Computed values

Crystal; Case; Theory; Remark; Final-state energy relative to the isolated neutral site and gas-phase H2 [eV]
a regular Si-O bond near the interface of HfO2 on Si(001); 0.1 Å into the Si from interface 2, the lower (001) face of Si against HfO2, total charge 0, reaction: Si-O + H2 → Si-H + H-O; HSE; "one path at one site in one model; the products have a lower arrangement; not checked against measurements"; 1.87